formula & symmetry & case & functional & density of electronic states g(E) within roughly 0.4 eV on either side of the Fermi level [states/eV per atom] \\
\hline
B1 C3 Hf4 & Pm$\bar{3}$m & neutral hafnium self-interstitial, 32-atom simulation cell & AM05 & 0.185 \\
Rh5 Sn1 & Cmmm & neutral vacant rhodium site (site 1 of 3), 36-atom simulation cell & DFT (PBEsol) & 1.234 \\